Calculated properties

At the r2SCAN level, Cd₂Sn₂Sb₃N in C2, no. 5 shows an average volume per atom of 29 Å3/atom.